crystal	symmetry	case	functional	remark	surface formation energy [J/m^2]	observed
Bi	P6$_3$/mmc	(10$\bar{1}$1) face, thickness t = 7.7 Å	DFT (r2SCAN)	-	0.44	Bi (phase not stated): mean surface energy 0.521 J/m² (512 K, in vacuum or argon)
AgGa$_2$AsSe$_2$	I$\bar{4}$m2	(100) face, thickness t = 4.0 Å	vdW-DF3-opt2	doubtful: it includes the strain energy of another functional's geometry	0.46	-
Ir$_2$Co$_3$	I4/mmm	(110) face, thickness t = 7.5 Å	DFT (r2SCAN)	doubtful	2.71	-
IrSi	P2$_1$/c	(100) face, thickness t = 16.8 Å	hybrid DFT (HSE06)	doubtful: it includes the strain energy of another functional's geometry	1.92	-